Formula	Space group	System	Theory	Surface energy [J/m²]
Ni2Cu3	C2/m	(001) surface, 11.8 Å film	DFT-r2SCAN	2.55
Al2B2As3Sb	Cm	(010) surface, 5.6 Å film	SevenNet-l3i5 (machine-learned potential)	0.49